Relaxed structures from a DFT study of the gas-phase ligand exchange Ti(N(CH3)2)4 + SiH2Cl2 → TiH(N(CH3)2)3 + SiHCl2N(CH3)2

They can include metastable forms and fragments. Learned potentials proposed many of the starting structures.

The reactants' complex (8 C, 2 Cl, 26 H, 4 N, 1 Si and 1 Ti atoms, singlet), relaxed in ωB97X-D3(BJ):
42
pbc="F F F"
Ti -0.431 -0.136 -0.232
C 2.367 -1.014 -0.774
H 3.274 -1.634 -0.682
H 2.03 -1.038 -1.82
H 2.609 0.02 -0.501
N 1.288 -1.519 0.11
C 1.697 -1.392 1.53
H 0.866 -1.696 2.183
H 2.567 -2.027 1.751
H 1.942 -0.344 1.738
C -0.413 0.228 -3.161
H 0.251 0.895 -3.743
H -1.345 0.082 -3.74
H 0.068 -0.755 -3.079
N -0.685 0.793 -1.851
C -1.247 2.125 -1.945
H -0.607 2.787 -2.561
H -1.335 2.577 -0.949
H -2.251 2.108 -2.41
C 1.393 2.255 -0.113
H 1.444 2.006 -1.181
H 2.422 2.22 0.301
H 1.053 3.306 -0.022
N 0.499 1.351 0.586
C 0.414 1.725 1.986
H 1.411 1.734 2.472
H -0.227 1.027 2.539
H -0.003 2.745 2.104
C -2.147 -1.287 1.755
H -1.4 -2.074 1.577
H -2.16 -1.07 2.841
H -3.128 -1.713 1.471
N -1.844 -0.093 0.991
C -2.756 0.997 1.249
H -3.788 0.74 0.944
H -2.45 1.894 0.693
H -2.779 1.257 2.325
Cl -1.256 -2.245 -1.245
Si 0.919 -3.234 -0.323
H 1.06 -3.536 -1.75
H -0.025 -3.858 0.611
Cl 2.703 -4.206 0.324

An intermediate (8 C, 2 Cl, 26 H, 4 N, 1 Si and 1 Ti atoms, singlet), relaxed in ωB97X-D3(BJ):
42
pbc="F F F"
Ti 0.199 0.155 -0.025
C 3.092 -0.398 0.023
H 3.774 -0.507 -0.84
H 3.075 0.657 0.327
H 3.505 -0.991 0.861
N 1.751 -0.844 -0.31
C 1.71 -2.23 -0.73
H 0.685 -2.538 -0.981
H 2.335 -2.396 -1.628
H 2.076 -2.902 0.069
C -1.8 1.342 -1.822
H -2.823 0.944 -1.977
H -1.554 1.962 -2.706
H -1.823 2.007 -0.945
N -0.828 0.281 -1.636
C -0.731 -0.569 -2.804
H -1.689 -1.082 -3.025
H 0.041 -1.339 -2.67
H -0.46 0.016 -3.705
C 1.142 2.694 -0.873
H 1.159 2.049 -1.765
H 2.17 3.068 -0.706
H 0.501 3.569 -1.096
N 0.661 1.96 0.288
C 0.661 2.781 1.483
H 1.684 3.122 1.735
H 0.27 2.223 2.344
H 0.039 3.686 1.341
C -1.679 -2.329 0.424
H -0.884 -3.084 0.439
H -2.533 -2.739 0.983
H -1.979 -2.127 -0.616
N -1.204 -1.082 1.038
C -2.332 -0.149 1.24
H -2.9 -0.051 0.305
H -1.959 0.846 1.535
H -3 -0.509 2.04
Cl -0.582 0.133 4.136
Si -0.165 -1.136 2.528
H 1.121 -1.854 2.428
H 0.477 0.178 1.861
Cl -1.202 -2.818 3.431
